DFT results

amorphous InGaZnO4 of low density (5.53 g/cm³), Zn atom (bonded to 4 O; 3.14 Å from the defect) at an O vacancy holding one H (charge -1; as H on metal; the missing O was bonded to 2 In and 1 Ga; nearest metals In at 1.9 Å, Ga at 1.9 Å, In at 2.1 Å, Zn at 3.9 Å and Zn at 3.9 Å) by r2SCAN (remark: such values missed their lab check; a learned potential made the glass; metals trap two of the electrons, and in HSE06 such forms are almost never as stable as charge +1; the sign means little, as η is near 1) -> quadrupole coupling C_Q of ⁶⁷Zn 22.2 MHz, field-gradient asymmetry η 0.92